Simulation summary

Q: What does hybrid DFT (HSE06) give for Sc2AlN3 (C2/m)?
A: The cell volume per atom is 10.3 Å^3/atom.